First-principles data

According to harmonic transition-state theory on r²SCAN+rVV10//rev-vdW-DF2, cleavage of CHNH2* into NH2* and CH* on δ-Ni2Si(100) terminated by Ni (axis convention b < a < c) (remark: the same calculation in rev-vdW-DF2 missed its lab check on barriers) has a log10 of the forward rate constant in s⁻¹ (200 °C) of -1.7, a log10 of the forward rate constant in s⁻¹ (300 °C) of 0.9, a log10 of the forward rate constant in s⁻¹ (400 °C) of 2.8 and a log10 of the backward rate constant in s⁻¹ (300 °C, per site at unit coverages) of -3.1.
According to harmonic transition-state theory on RPBE//rev-vdW-DF2, the decomposition of surface-bound CH3Cl to surface-bound CH3 and chlorine adatom on Mo(321) has a log10 of the forward rate constant in s⁻¹ (200 °C) of 10.6, a log10 of the forward rate constant in s⁻¹ (300 °C) of 11.0, a log10 of the forward rate constant in s⁻¹ (400 °C) of 11.3, a log10 of the backward rate constant in s⁻¹ (300 °C, per site at unit coverages) of -13.0 and a log10 of the reaction probability per collision from the gas (300 °C) of -2.3.
At the harmonic transition-state theory on rev-vdW-DF2 level, the reaction CH2CH2CCCHCHC* + O* → CHCH2CCCHCHC* + OH* on Ir(211) (remark: this method missed its lab check on barriers) shows a log10 of the forward rate constant in s⁻¹ (200 °C, per site at unit coverages) of -0.5, a log10 of the forward rate constant in s⁻¹ (300 °C, per site at unit coverages) of 1.9, a log10 of the forward rate constant in s⁻¹ (400 °C, per site at unit coverages) of 3.6 and a log10 of the backward rate constant in s⁻¹ (300 °C, per site at unit coverages) of 1.4.
At the harmonic transition-state theory on rev-vdW-DF2 level, *CH3C + *O → *CH2C + *OH on Pt(111) (remark: this method missed its lab check on barriers) shows a log10 of the forward rate constant in s⁻¹ (200 °C, per site at unit coverages) of -1.5, a log10 of the forward rate constant in s⁻¹ (300 °C, per site at unit coverages) of 1.0, a log10 of the forward rate constant in s⁻¹ (400 °C, per site at unit coverages) of 2.8 and a log10 of the backward rate constant in s⁻¹ (300 °C, per site at unit coverages) of 4.5.
According to harmonic transition-state theory on optB88-vdW//rev-vdW-DF2, the Rh(111) surface reaction cyclo[CH2CH2CHCHCH]* → HCp* + H* (HCp = cyclopentadiene) (remark: the same calculation in rev-vdW-DF2 missed its lab check on barriers; the saddle is mainly another motion than the bond's breaking) has a log10 of the forward rate constant in s⁻¹ (200 °C) of 9.1, a log10 of the forward rate constant in s⁻¹ (300 °C) of 9.7, a log10 of the forward rate constant in s⁻¹ (400 °C) of 10.2 and a log10 of the backward rate constant in s⁻¹ (300 °C, per site at unit coverages) of 6.2.
According to harmonic transition-state theory on r²SCAN+rVV10//rev-vdW-DF2, the decomposition of surface-bound BH3 to surface-bound BH2 and hydrogen adatom on W(110) (remark: the same calculation in rev-vdW-DF2 missed its lab check on barriers) has a log10 of the forward rate constant in s⁻¹ (200 °C) of 10.6, a log10 of the forward rate constant in s⁻¹ (300 °C) of 11.2, a log10 of the forward rate constant in s⁻¹ (400 °C) of 11.6, a log10 of the backward rate constant in s⁻¹ (300 °C, per site at unit coverages) of 6.6 and a log10 of the reaction probability per collision from the gas (300 °C) of 0.0.
At the harmonic transition-state theory on optB88-vdW//rev-vdW-DF2 level, the decomposition of surface-bound CH2C(C)CH to surface-bound CH2C(C)C and hydrogen adatom on Ru(10-15) (remark: the same calculation in rev-vdW-DF2 missed its lab check on barriers) shows a log10 of the forward rate constant in s⁻¹ (200 °C) of 7.7, a log10 of the forward rate constant in s⁻¹ (300 °C) of 8.7, a log10 of the forward rate constant in s⁻¹ (400 °C) of 9.4 and a log10 of the backward rate constant in s⁻¹ (300 °C, per site at unit coverages) of 7.2.
At the harmonic transition-state theory on r²SCAN+rVV10//rev-vdW-DF2 level, the decomposition of SiFCH3* to CH3* + SiF* on the Si-terminated (10-11) facet of hexagonal-phase MoSi2 (remark: the same calculation in rev-vdW-DF2 missed its lab check on barriers) shows a log10 of the forward rate constant in s⁻¹ (200 °C) of 0.7, a log10 of the forward rate constant in s⁻¹ (300 °C) of 2.8, a log10 of the forward rate constant in s⁻¹ (400 °C) of 4.2 and a log10 of the backward rate constant in s⁻¹ (300 °C, per site at unit coverages) of 1.1.